Crystal; Space group; Case; lab value; Functional; Remark; Result
trigonal MgO2Zn; P3m1, #156; -; -; DFT (PBE); -; total-energy difference E − E_Pmmn -39.38 meV/atom
monoclinic HfTa4C5 (tetratantalum hafnium pentacarbide); C2/m, #12; -; -; DFT (PBEsol); -; "lattice constant a 10.49 Å; length of lattice vector b 3.161 Å; c-axis lattice parameter 7.747 Å; density 14.30 g/cm³; average nearest-neighbor distance 2.221 Å; β angle of the conventional unit cell 119.5 deg"
hexagonal NaF (sodium fluoride); P63/mmc, #194; -; NaF (cubic, Fm-3m): density 2.804 g/cm³ (single crystal, 300 K); DFT (PBEsol); -; "density 2.318 g/cm³; average nearest-neighbor distance 2.247 Å; lattice constant a 3.893 Å; c-axis lattice parameter 4.585 Å; Na-site bond length averaged over the 4 nearest neighbours 2.259 Å"
tetragonal AlGaSb2; P-4m2, #115; -; -; PET-OMat-S (machine-learned potential); -; mean atomic volume 30.1 Å³/atom
InGaS2; -; sheet; -; DFT (r2SCAN); -; me* 0.23 m_e
rutile SnO2; P42/mnm; started as rutile; band gap 3.5 eV (rutile); hybrid DFT (HSE06); -; calculated bandgap energy 2.03 eV
trigonal GeO8Si3; P3, #143; under biaxial strain of -1% in the (0001) plane; -; PET-OMAD-S (machine-learned potential); -; mean atomic volume 16.0 Å³/atom
tetragonal C14GeSn; P-4m2, #115; P = 4 GPa; -; PBE+D3; -; calculated smallest direct gap 1.850 eV
hexagonal Cd2SeTe; P-6m2, #187; P = 4.5 GPa; -; DFT (PBEsol); -; mean atomic volume 23.4 Å³/atom
orthorhombic ClP2SrTa; Ima2, #46; under biaxial strain of +3.6% in the (001) plane; -; DFT (PBEsol); -; calculated bandgap energy 0.00 eV
rhombohedral AlAsInSb; R3m, #160; under biaxial strain of -1.2% in the (0001) plane; -; DFT (PBE); -; min. optical phonon freq. at Γ (imag. as negative) 45.40 1/cm
rhombohedral CMoSiTa; R3m, #160; -; -; DFT (r2SCAN); -; mean atomic volume 13.6 Å³/atom
monoclinic GeO6Si2; C2, #5; under biaxial strain of +0.8% in the (001) plane; -; PET-OMat-S (machine-learned potential); -; mean atomic volume 13.8 Å³/atom
Sr2TiSnO6; P4/mmm; -; -; PET-OMAD-S+D3(BJ) (machine-learned potential); -; mean atomic volume 12.3 Å³/atom
tetragonal BiCl6Cs2Li; P4/mmm, #123; -; -; PET-OMat-S (machine-learned potential); -; mean atomic volume 33.5 Å³/atom
RhPd2Ni; Pmm2; -; -; PET-OMat-S (machine-learned potential); without LO-TO splitting; maximum zone-center phonon frequency (no LO-TO splitting) 222 1/cm